Calculated properties

[MACE-MPA-0 (machine-learned potential)] TlSe-type InGaTe2 (I4/mcm), -3% biaxial strain in the (100) plane, other dimensions held: strain energy = 12.78 meV per atom, average in-plane normal stress (+ tensile, − compressive) = -2.339 GPa
[PBEsol] tetragonal ordered Mo₀.₅W₀.₅O₃ (P4mm), (001)-plane biaxial strain: -3%: strain energy = 32.33 meV per atom, average in-plane normal stress (+ tensile, − compressive) = -11.54 GPa
[r2SCAN] triclinic Sn₄Ge₄SeSTe₆ (P1̄), (001)-plane biaxial strain: +1.2%: strain energy = 2.468 meV per atom, average in-plane normal stress (+ tensile, − compressive) = 1.236 GPa
[MACE-MPA-0 (machine-learned potential)] FeNi5 (Pmmm), +3.38% shear strain between [001] and [010]: strain energy = 5.297 meV per atom, shear stress component = 4.529 GPa
[r2SCAN] tetragonal Hf₂SnGeO₈ (I4̄m2), +2.25% shear, axes [110] and [001]: strain energy = 1.352 meV per atom, shear stress component = 1.538 GPa
[PBEsol] FeRu3Al12 (Amm2), -2.25% biaxial strain in the (001) plane: strain energy = 13.03 meV per atom, average in-plane normal stress (+ tensile, − compressive) = -5.661 GPa
[PBEsol] tetragonal Rh₆CuNiAl₄ (I4/mmm), (001)-plane biaxial strain: +2.4%, cell clamped out of plane (remark: doubtful): strain energy = 20.56 meV per atom
[PET-OMat-S (machine-learned potential)] tetragonal Pt₉AuSn₂ (P4/mmm), (001)-plane biaxial strain: +3%: strain energy = 10.08 meV per atom, average in-plane normal stress (+ tensile, − compressive) = 3.085 GPa
[Stillinger-Weber (force field)] hexagonal diamond elemental silicon (P6₃/mmc), (112̄0)-plane biaxial strain: -3.6%: strain energy = 29.86 meV per atom, average in-plane normal stress (+ tensile, − compressive) = -6.700 GPa
[r2SCAN] monoclinic ScBi₂SeS₃Cl (Cm), (001)-plane biaxial strain: -0.75% (remark: doubtful: a label or description may not fit the structure that was computed): strain energy = 1.246 meV per atom, average in-plane normal stress (+ tensile, − compressive) = -0.871 GPa
[rev-vdW-DF2] trigonal ZrAs₂O₆F₂ (P3̄m1), +2.4% [0001] uniaxial strain, lateral dimensions fixed: strain energy = -0.228 meV per atom, axial stress under uniaxial loading (tensile positive) = 0.279 GPa
[PBEsol] orthorhombic Ag₂GeTe₃ (Cmc2₁), (100)-plane biaxial strain: -1.5%: strain energy = 3.080 meV per atom, average in-plane normal stress (+ tensile, − compressive) = -1.056 GPa
[PET-MAD-S 1.6+D3(BJ) (machine-learned potential)] CaBi2O6 (P-31m), +1% biaxial strain in the (10-10) plane, other dimensions held: strain energy = 1.835 meV per atom, average in-plane normal stress (+ tensile, − compressive) = 1.963 GPa
[PET-OMat-S (machine-learned potential)] Fe4NiGa2 (R-3m), +1.5% biaxial strain in the (0001) plane, other dimensions held: strain energy = 6.002 meV per atom, average in-plane normal stress (+ tensile, − compressive) = 5.096 GPa
[PBEsol] orthorhombic ordered Ge₀.₄Si₀.₆ (Imma), (010)-plane biaxial strain: -1%: strain energy = 2.597 meV per atom, average in-plane normal stress (+ tensile, − compressive) = -1.929 GPa
[PET-OMat-S (machine-learned potential)] rhombohedral HfTi₃CrC₅ (R3m), (0001)-plane biaxial strain: -2.25%, cell clamped out of plane: strain energy = 20.46 meV per atom, average in-plane normal stress (+ tensile, − compressive) = -14.51 GPa
[r2SCAN] 21H-carborundum, (0001)-plane biaxial strain: -1%: strain energy = 4.119 meV per atom, average in-plane normal stress (+ tensile, − compressive) = -6.513 GPa
[PBEsol] KLaSn2O6 (I-42m), +2% biaxial strain in the (001) plane: strain energy = 8.183 meV per atom, average in-plane normal stress (+ tensile, − compressive) = 5.057 GPa
[SevenNet-0+D3(BJ) (machine-learned potential)] Cs2La2TeSe3 (P3m1), +1% biaxial strain in the (11-20) plane: strain energy = 1.096 meV per atom, average in-plane normal stress (+ tensile, − compressive) = 0.465 GPa
[PET-OMAD-S+D3(BJ) (machine-learned potential)] Ga5Al2As5Sb2 (R3m), +4.5% uniaxial strain along [0001]: strain energy = 16.11 meV per atom, axial stress under uniaxial loading (tensile positive) = 4.797 GPa
[HSE06] monoclinic cobalt phosphoselenide (P2₁/c), (100)-plane biaxial strain: +2.4%, cell clamped out of plane (remark: doubtful: two programs disagree under PBEsol): strain energy = 18.37 meV per atom
[PET-OMAD-S (machine-learned potential)] orthorhombic NbNi₂Al₈ (Immm), (100)-plane biaxial strain: +3%: strain energy = 13.90 meV per atom, average in-plane normal stress (+ tensile, − compressive) = 4.838 GPa
[PBEsol] Ag2GeSTe2 (Cmc21), +1.6% uniaxial strain along [100]: strain energy = 0.755 meV per atom, axial stress under uniaxial loading (tensile positive) = 0.594 GPa
[HSE06] cubic W₃Au (Pm3̄n), -0.8% [111] uniaxial strain: strain energy = -0.483 meV per atom, axial stress under uniaxial loading (tensile positive) = 0.899 GPa
[PET-OMat-S (machine-learned potential)] half-Heusler NiMnSb, (001)-plane biaxial strain: +0.75%: strain energy = 0.921 meV per atom, average in-plane normal stress (+ tensile, − compressive) = 1.162 GPa
[r2SCAN] trigonal Sn₂GeSeTe₂ (P3m1), (0001)-plane biaxial strain: -3%, cell clamped out of plane: strain energy = 18.35 meV per atom, average in-plane normal stress (+ tensile, − compressive) = -3.410 GPa
[PBEsol] trigonal NbWMn₄ (P3̄m1), (0001)-plane biaxial strain: +3%, cell clamped out of plane: strain energy = 43.37 meV per atom, average in-plane normal stress (+ tensile, − compressive) = 17.42 GPa
[optB88-vdW] Cs2PtI6 (Fm-3m), +1.5% biaxial strain in the (111) plane, other dimensions held: strain energy = 2.627 meV per atom, average in-plane normal stress (+ tensile, − compressive) = 0.669 GPa
[PET-OMAD-S (machine-learned potential)] Zr4Pd4In2BiSb (I-4), +1.5% biaxial strain in the (001) plane: strain energy = 5.190 meV per atom, average in-plane normal stress (+ tensile, − compressive) = 2.578 GPa
[r2SCAN+D3(BJ)] monoclinic SbSe₂ (C2/m), (001)-plane biaxial strain: +1%: strain energy = 0.825 meV per atom, average in-plane normal stress (+ tensile, − compressive) = 0.500 GPa
[HSE06] KYbBr3 (Pm-3m), +1.5% biaxial strain in the (111) plane (remark: doubtful: two programs disagree under PBEsol): strain energy = 1.482 meV per atom
[PBEsol] tetragonal indium metal (I4/mmm), +2% [001] uniaxial strain (remark: doubtful: the k-mesh, or the interpolation on it, may be too coarse): strain energy = 1.327 meV per atom, axial stress under uniaxial loading (tensile positive) = 0.731 GPa